Calculated properties

With DFT-r2SCAN, we obtain for missing O atom with F added, near the boundary of amorphous HfO2 on amorphous InGa3Zn2O8 (0.1 Å into the amorphous HfO2 from interface 2) (remark: one site in one model; not checked against measurements) a binding energy (positive if bound) relative to a free F atom (charge +1 before and after) of 6.11 eV.

Calculations on an undercoordinated C site (three Si neighbors, one dangling bond) to which F has been added near the boundary between SiO2 and the polar planes of 4H-SiC (0.9 Å into the 4H-SiC from interface 2, the C face, (000-1), of 4H-SiC against SiO2) with DFT-r2SCAN (remark: one site in one model; the site was built around H, so may be tight; a lower structure may be missing; not checked against measurements) yield a binding energy (positive if bound) relative to a free F atom (charge 0 before and after) of 3.41 eV, a binding energy (positive if bound) relative to a free F atom (Fermi level at the VBM of 4H-SiC) of 3.41 eV, a binding energy (positive if bound) relative to a free F atom (Fermi level at mid-gap of 4H-SiC) of 3.41 eV and a binding energy (positive if bound) relative to a free F atom (Fermi level at the CBM of 4H-SiC) of 2.30 eV.

Calculations on an As dangling bond (back-bonded to two Ga and one In) with added F near the Al2O3/In0.5Ga0.5As(110) interface (1.0 Å into the In0.5Ga0.5As from interface 2, the lower (110) face of In0.5Ga0.5As against Al2O3) with DFT-HSE06 (remark: one site in one model; the site was built around H, so may be tight; a lower structure may be missing; the passivant also bonds to other atoms; not checked against measurements) yield a binding energy (positive if bound) relative to a free F atom (charge 0 before and after) of 3.43 eV, a binding energy (positive if bound) relative to a free F atom (Fermi level at the VBM of In0.5Ga0.5As) of 3.31 eV and a binding energy (positive if bound) relative to a free F atom (Fermi level at mid-gap of In0.5Ga0.5As) of 3.05 eV.

With DFT-HSE06, we obtain for an O vacancy with added F near the interface of amorphous SiO2 on amorphous InGaZnO4 (6.4 Å into the amorphous InGaZnO4 from interface 1) (remark: one site in one model; a nearby site is lower; a lower state of another sort isn't counted; a lower structure may be missing; not checked against measurements) a binding energy (positive if bound) relative to a free F atom (Fermi level at the VBM of amorphous InGaZnO4) of 2.81 eV, a binding energy (positive if bound) relative to a free F atom (Fermi level at mid-gap of amorphous InGaZnO4) of 4.12 eV and a binding energy (positive if bound) relative to a free F atom (Fermi level at the CBM of amorphous InGaZnO4) of 5.43 eV.

With DFT-r2SCAN, we obtain for missing O atom with F added, near the boundary of amorphous HfO2 on amorphous In3GaZn2O8 (0.5 Å into the amorphous In3GaZn2O8 from interface 1) (remark: one site in one model; a lower structure may be missing; not checked against measurements) a binding energy (positive if bound) relative to a free F atom (Fermi level at the VBM of amorphous In3GaZn2O8) of 4.95 eV and a binding energy (positive if bound) relative to a free F atom (Fermi level at mid-gap of amorphous In3GaZn2O8) of 5.54 eV.

With DFT-r2SCAN, we obtain for missing O atom with F added, near the boundary of amorphous Al2O3 on amorphous InGaZn4O7 (0.4 Å into the amorphous Al2O3 from interface 2) (remark: one site in one model; not checked against measurements) a binding energy (positive if bound) relative to a free F atom (charge +1 before and after) of 6.74 eV.

Calculations on missing O atom with F added, near the boundary of amorphous HfO2 on amorphous InGaZnO4 (6.3 Å into the amorphous InGaZnO4 from interface 1) with DFT-HSE06 (remark: one site in one model; a nearby site is lower; a lower state of another sort isn't counted; a lower structure may be missing; not checked against measurements) yield a binding energy (positive if bound) relative to a free F atom (Fermi level at the VBM of amorphous InGaZnO4) of 2.61 eV and a binding energy (positive if bound) relative to a free F atom (Fermi level at mid-gap of amorphous InGaZnO4) of 3.93 eV.

With DFT-r2SCAN, we obtain for an O vacancy with added F near the interface of Al2O3 on Al0.25Ga0.75N(0001) (0.8 Å into the amorphous Al2O3 from interface 1, the Ga face, (0001), of Al0.25Ga0.75N against Al2O3) (remark: one site in one model; not checked against measurements) a binding energy (positive if bound) relative to a free F atom (charge +1 before and after) of 6.67 eV and a binding energy (positive if bound) relative to a free F atom (Fermi level at the CBM of Al0.25Ga0.75N) of 5.52 eV.

Calculations on missing O atom with F added, near the boundary of amorphous HfO2 on amorphous In2O3 (1.0 Å into the amorphous HfO2 from interface 1) with HISS (remark: one site in one model; not checked against measurements) yield a binding energy (positive if bound) relative to a free F atom (charge +1 before and after) of 6.35 eV.

Calculations on an O vacancy near the Si4O5N2-on-Si(001) interface after F addition to the defect (0.3 Å into the amorphous Si4O5N2 from interface 1) with HISS (remark: one site in one model; its depth differs with its charge; not checked against measurements) yield a binding energy (positive if bound) relative to a free F atom (Fermi level at the VBM of Si) of 5.25 eV.

With DFT-HSE06, we obtain for C on O's site with added F near the interface of amorphous Al2O3 on amorphous InGaZnO4 (2.8 Å into the amorphous InGaZnO4 from interface 1) (remark: one site in one model; includes a wider rearrangement of the stack; an unsure charge correction; not checked against measurements) a binding energy (positive if bound) relative to a free F atom (charge +4 before and after) of 3.62 eV, a binding energy (positive if bound) relative to a free F atom (Fermi level at the VBM of amorphous InGaZnO4) of 3.62 eV, a binding energy (positive if bound) relative to a free F atom (Fermi level at mid-gap of amorphous InGaZnO4) of 3.75 eV and a binding energy (positive if bound) relative to a free F atom (Fermi level at the CBM of amorphous InGaZnO4) of 5.06 eV.

Calculations on a Ge dangling bond (backed by three O) with added F near the interface of nitrided GeO2 on Ge(001) (5.1 Å into the amorphous GeO2 from interface 1) with HISS (remark: one site in one model; the defect moves or rebonds away from this site; the site was built around H, so may be tight; a lower structure may be missing; not checked against measurements) yield a binding energy (positive if bound) relative to a free F atom (Fermi level at the VBM of Ge) of 5.03 eV.

With r²SCAN+rVV10, we obtain for a Se vacancy with added F near the interface of amorphous HfO2 on monolayer WSe2 (1.6 Å into the monolayer WSe2 from interface 1) (remark: one site in one model; not checked against measurements) a binding energy (positive if bound) relative to a free F atom (charge 0 before and after) of 4.36 eV and a binding energy (positive if bound) relative to a free F atom (Fermi level at the VBM of monolayer WSe2) of 5.08 eV.

Calculations on missing O atom with F added, near the boundary of amorphous HfO2 on amorphous InGaZn4O7 (0.6 Å into the amorphous InGaZn4O7 from interface 1) with DFT-HSE06 (remark: one site in one model; a nearby site is lower; a lower state of another sort isn't counted; includes a wider rearrangement of the stack; a lower structure may be missing; not checked against measurements) yield a binding energy (positive if bound) relative to a free F atom (Fermi level at the VBM of amorphous InGaZn4O7) of 2.66 eV, a binding energy (positive if bound) relative to a free F atom (Fermi level at mid-gap of amorphous InGaZn4O7) of 3.90 eV and a binding energy (positive if bound) relative to a free F atom (Fermi level at the CBM of amorphous InGaZn4O7) of 5.14 eV.

Calculations on a Ga dangling bond (backed by three N) with added F near the interface of SiO2 on the polar faces of Al0.25Ga0.75N (0.5 Å into the Al0.25Ga0.75N from interface 1, the metal face, (0001), of Al0.25Ga0.75N against SiO2) with DFT-HSE06 (remark: one site in one model; the site was built around H, so may be tight; a lower structure may be missing; the passivant doesn't stay bonded at the defect; the defect moves or rebonds away from this site; not checked against measurements) yield a binding energy (positive if bound) relative to a free F atom (charge 0 before and after) of 6.25 eV, a binding energy (positive if bound) relative to a free F atom (charge -1 before and after) of 6.13 eV, a binding energy (positive if bound) relative to a free F atom (Fermi level at the VBM of Al0.25Ga0.75N) of 3.09 eV, a binding energy (positive if bound) relative to a free F atom (Fermi level at mid-gap of Al0.25Ga0.75N) of 4.95 eV and a binding energy (positive if bound) relative to a free F atom (Fermi level at the CBM of Al0.25Ga0.75N) of 6.20 eV.

With DFT-HSE06, we obtain for a Si dangling bond (backed by two Si and one O) with added F near the interface of HfO2 on Si(001) (0.6 Å into the Si from interface 2, the lower (001) face of Si against HfO2) (remark: one site in one model; the site was built around H, so may be tight; a lower structure may be missing; not checked against measurements) a binding energy (positive if bound) relative to a free F atom (charge 0 before and after) of 6.16 eV, a binding energy (positive if bound) relative to a free F atom (Fermi level at the VBM of Si) of 5.84 eV, a binding energy (positive if bound) relative to a free F atom (Fermi level at mid-gap of Si) of 6.16 eV and a binding energy (positive if bound) relative to a free F atom (Fermi level at the CBM of Si) of 6.03 eV.

Calculations on an O vacancy with added F near the interface of orthorhombic Hf0.5Zr0.5O2(100) on amorphous SiO2 (0.7 Å into the orthorhombic Hf0.5Zr0.5O2 from interface 1) with DFT-r2SCAN (remark: one site in one model; not checked against measurements) yield a binding energy (positive if bound) relative to a free F atom (charge +1 before and after) of 7.08 eV, a binding energy (positive if bound) relative to a free F atom (Fermi level at the VBM of orthorhombic Hf0.5Zr0.5O2) of 3.51 eV, a binding energy (positive if bound) relative to a free F atom (Fermi level at mid-gap of orthorhombic Hf0.5Zr0.5O2) of 5.73 eV and a binding energy (positive if bound) relative to a free F atom (Fermi level at the CBM of orthorhombic Hf0.5Zr0.5O2) of 6.74 eV.

Calculations on an N vacancy with added F near the interface of Al2O3 on GaN(0001) (1.5 Å into the GaN from interface 1, the Ga face, (0001), of GaN against Al2O3) with DFT-r2SCAN (remark: one site in one model; not checked against measurements) yield a binding energy (positive if bound) relative to a free F atom (charge 0 before and after) of 5.13 eV.

Calculations on missing O atom with F added, near the boundary of amorphous Al2O3 on amorphous In3GaZn2O8 (0.4 Å into the amorphous Al2O3 from interface 2) with DFT-HSE06 (remark: one site in one model; a nearby site is lower; a lower state of another sort isn't counted; includes a wider rearrangement of the stack; a lower structure may be missing; not checked against measurements) yield a binding energy (positive if bound) relative to a free F atom (Fermi level at the VBM of amorphous In3GaZn2O8) of 2.97 eV, a binding energy (positive if bound) relative to a free F atom (Fermi level at mid-gap of amorphous In3GaZn2O8) of 4.10 eV and a binding energy (positive if bound) relative to a free F atom (Fermi level at the CBM of amorphous In3GaZn2O8) of 5.23 eV.

Calculations on a Ge dangling bond (Ge_3≡Ge•) with added F near the Al2O3/Ge(001) interface (0.3 Å into the Ge from interface 1, the upper (001) face of Ge against Al2O3) with DFT-HSE06 (remark: one site in one model; includes a wider rearrangement of the stack; the site was built around H, so may be tight; a lower structure may be missing; the passivant also bonds to other atoms; not checked against measurements) yield a binding energy (positive if bound) relative to a free F atom (Fermi level at the VBM of Ge) of 3.54 eV, a binding energy (positive if bound) relative to a free F atom (Fermi level at mid-gap of Ge) of 3.87 eV and a binding energy (positive if bound) relative to a free F atom (Fermi level at the CBM of Ge) of 4.21 eV.